r2SCAN meta-GGA predicts that trigonal Ba1 Mg1 O8 S2 [P-3] has a D_calc of 3.63 g/cm3, a decomposition energy (negative if stable) of -3 meV/atom and a cohesive energy Ec of 4.99 eV atom⁻¹.
r²SCAN+U+rVV10 gives monoclinic sodium manganese aluminum oxide Na5Mn4AlO10 [C2/m] a D_calc of 4.11 g/cm3.
r2SCAN meta-GGA predicts that tetragonal titanium nickel antimonide TiNi6Sb [P4/mmm] has a cell volume per atom of 12 A^3/atom.
r2SCAN meta-GGA predicts that monoclinic Bi2 F2 O9 Rb2 Se3 [Cm] has a G of 18 GPa and a Young's modulus of 47 GPa.